| Formula | Case | Functional | Remark | E⊥ of the departing fragment at 113.14 fs [eV] | E⊥ of the departing fragment at 149.85 fs [eV] | E⊥ of the departing fragment at 191.74 fs [eV] | E⊥ of the departing fragment at 234.13 fs [eV] | E⊥ of the departing fragment at 273.16 fs [eV] | E⊥ of the departing fragment at 316.35 fs [eV] |
|---|---|---|---|---|---|---|---|---|---|
| chlorinated m-HfO2(-111) with 2.3 terminal Cl and 6.9 bridging Cl per nm² | recoil ejection of HfCl from the surface, 22.87 eV recoil along the outward surface normal applied to HfCl as a unit, bridging ligands included, 4 Hf-O, 2 Hf-Cl and 2 Cl-Hf surface bonds, Hf 2.16 Å beneath the topmost atom, 1.31 nm² supercell, T = 0 K, single MD trajectory, fragment taken as the kicked atoms with any ligands carried along, less any that detached | r2SCAN molecular dynamics | may be off, as the trajectory didn't conserve energy well | 2.53 | 1.70 | 1.64 | 1.60 | 2.14 | 1.06 |